Computed values

At the HSE06 on r²SCAN geometries level, a Zn atom (bonded to 4 O; 3.90 Å from the defect) at an O vacancy (charge 0; the missing O was bonded to 1 In, 1 Ga and 2 Zn; nearest metals Ga at 1.5 Å, In at 1.9 Å, Zn at 2.2 Å, Zn at 2.5 Å and In at 3.5 Å) in a-InGaZnO4 (cooling rate 270 K/ps) (remark: such values missed their lab check; a learned potential made the glass) shows a ⁶⁷Zn NMR quadrupolar coupling parameter C_Q of 22.6 MHz.